Computed values

formula	space group	theory	mass density [g/cc]	average distance from each atom to its closest neighbor [angstrom]	lattice constant a [angstrom]	average of the 8 shortest interatomic distances from the Li site [angstrom]
Mg2LiGe	F-43m	r2SCAN	2.875	2.886	6.665	2.886